Formula  Case  Theory  Remark  Distance of the departing sulfur atom from the attacked germanium atom [angstrom]  Ge–N distance (attacked atom to the molecule's N) [angstrom]  Interatomic distance between the reacting molecule's N and the migrating H [angstrom]  Distance between the leaving S and the transferred H [angstrom]
amorphous GeS2  reaction Ge-S + NH3 → Ge-NH2 + H-S of one molecule with one Ge-S bond, at one 2.21 Å bond picked as typical, with the attacked Ge bonded to 4 S, and the leaving S to 2 Ge at an angle of 99° to the bond, in the product  r²SCAN+rVV10  a learned potential made the glass  3.21  1.82  3.28  1.35